N1 O1 S2 Y3 in C2/m | r²SCAN | rigidity modulus 52 GPa | elastic modulus 131 GPa
Ti2MoAl in P4/mmm | r²SCAN | rigidity modulus 64 GPa | elastic modulus 166 GPa
KAuF4 in I4/mcm | r²SCAN | rigidity modulus 11 GPa | elastic modulus 29 GPa
C1 Ho2 Te1 in P6$_3$/mmc | r2SCAN+rVV10 | rigidity modulus 66 GPa | elastic modulus 163 GPa
FeC$_2$O$_4$·2H$_2$O in C2/c | r²SCAN | rigidity modulus 13 GPa | elastic modulus 33 GPa
C4 W1 Zr4 in I4/m | r²SCAN | rigidity modulus 144 GPa | elastic modulus 352 GPa
HfTe4 in P4/mcc | r2SCAN+rVV10 | rigidity modulus 25 GPa | elastic modulus 60 GPa
Fe1 Sb1 Ti1 in F$\bar{4}$3m | r²SCAN | rigidity modulus 65 GPa | elastic modulus 160 GPa